Computed values

At the DFT (PBEsol) level, a neutral interstitial Li atom in Ge5Si (Cm) (in-plane biaxial strain of +1.5%, (11-20) orientation (pseudocubic {110}), 24-atom simulation cell, Ge-rich growth conditions) (remark: doubtful) shows a formation energy of -0.2 eV.
According to PET-OMat-S (machine-learned potential), a neutral Se-on-Mn antisite in MnSe (C2/m) (under +2% of biaxial strain in the (11-20) plane, 36-atom cell, Se-rich) has a formation energy of 1.0 eV.
At the SevenNet-0 (machine-learned potential) level, the neutral Ni vacancy in L10 NiFe (P4/mmm) (32-atom supercell, Fe-rich conditions) shows a formation energy of 1.2 eV.
At the PET-OMat-S (machine-learned potential) level, a neutral Al-on-P antisite (next to 4 Ga) in Ga3AlP4 (Pmm2) (32-atom cell, from the pure elements) shows a formation energy of 2.9 eV.
According to DFT (PBEsol), a neutral Pt vacancy in PtCoFe6 (R-3m) (32-atom cell, from the pure elements) has a formation energy of 2.4 eV.
At the DFT (PBEsol) level, the neutral Zn vacancy in ordered ZnTe0.75S0.25 (P-43m) (supercell size: 32 atoms, reference: pure elements) shows a formation energy of 2.2 eV.
According to r2SCAN meta-GGA, a neutral native O interstitial in ordered BaZr0.5Ti0.5O3 (Pmm2) (supercell size: 40 atoms, reference: pure elements) has a formation energy of 1.2 eV.
According to WC, the neutral O vacancy (next to 3 In and 1 Zn) in InGaZnO4 (R3m) (supercell size: 28 atoms, reference: pure elements) has a formation energy of 4.4 eV.
At the r²SCAN+D3(BJ) level, a neutral interstitial H atom in Mg6ZnS7 (R-3m) (supercell size: 42 atoms, reference: pure elements) (remark: doubtful: it includes the strain energy of another functional's geometry) shows a formation energy of 2.8 eV.
According to MACE-MPA-0 (machine-learned potential), the neutral Ta vacancy in TaNb2N3 (P-6m2) (supercell size: 24 atoms, reference: pure elements) has a formation energy of 2.4 eV.
At the r2SCAN meta-GGA level, a neutral O vacancy in MnO (R-3m) (28-atom cell, Mn-rich) (remark: doubtful: it includes the strain energy of another functional's geometry) shows a formation energy of 1.1 eV.
At the SevenNet-l3i5 (machine-learned potential) level, the neutral O vacancy in t-HfO2 (24-atom supercell, O-rich conditions) shows a formation energy of 6.5 eV.
At the r²SCAN+rVV10 level, the neutral Si vacancy (site 1 of 2) in Pd6GeSi2 (P3) (supercell size: 27 atoms, reference: pure elements) (remark: doubtful: it includes the strain energy of another functional's geometry) shows a formation energy of 2.9 eV.
According to r2SCAN meta-GGA, a neutral interstitial Cu atom in ordered W0.5Mo0.5Se2 (P-6m2) (supercell size: 24 atoms, reference: pure elements) (remark: doubtful: it includes the strain energy of another functional's geometry) has a formation energy of 2.2 eV.
According to RPBE, the neutral O vacancy (site 8 of 8) in Ba3Al2TiO8 (Cm) (supercell size: 28 atoms, reference: pure elements) (remark: doubtful: it includes the strain energy of another functional's geometry) has a formation energy of 5.3 eV.
According to DFT (PBEsol), the neutral O vacancy (site 1 of 2) in ordered Hf0.5Zr0.5SiO4 (I-4m2) (supercell size: 36 atoms, reference: pure elements) has a formation energy of 5.8 eV.
According to DFT (PBEsol), the neutral Ga vacancy in CsGaS2-mC16 (supercell size: 32 atoms, reference: pure elements) (remark: doubtful: it includes the strain energy of another functional's geometry) has a formation energy of 4.1 eV.
At the r2SCAN meta-GGA level, the neutral La vacancy in LaNi2Ge2 (I4/mmm) (supercell size: 25 atoms, reference: pure elements) (remark: doubtful: it includes the strain energy of another functional's geometry) shows a formation energy of 4.5 eV.
At the PBE+D3(BJ) level, a neutral Cu interstitial in TaSnSe4 (P-3m1) (24-atom cell, from the pure elements) shows a formation energy of 0.5 eV.
At the r2SCAN meta-GGA level, neutral Ga on the In site in ordered In0.5Ga0.5Se (P4/mmm) (supercell size: 32 atoms, reference: pure elements) (remark: doubtful: it includes the strain energy of another functional's geometry) shows a formation energy of 0.2 eV.
According to MACE-MPA-0 (machine-learned potential), neutral Co on the Pt site in RuCo2PtAl4 (Cmmm) (-1.5% equibiaxial strain parallel to (001) ({100} of the underlying tetragonal lattice), 32-atom simulation cell, pure elements as reservoirs) has a formation energy of 1.0 eV.
According to DFT (PBEsol), the neutral Mo vacancy in MoAlB MAB phase (supercell size: 30 atoms, reference: pure elements) has a formation energy of 2.9 eV.
According to rev-vdW-DF2, neutral Mo on the W site (next to 6 Se) in ordered W0.5Mo0.5Se1.25Te0.75 (P3m1) (supercell size: 36 atoms, reference: pure elements) has a formation energy of -0.4 eV.
At the r²SCAN+rVV10 level, neutral W on the Te site in ordered W0.5Mo0.5Se1.5Te0.5 (P3m1) (supercell size: 24 atoms, reference: pure elements) shows a formation energy of 4.9 eV.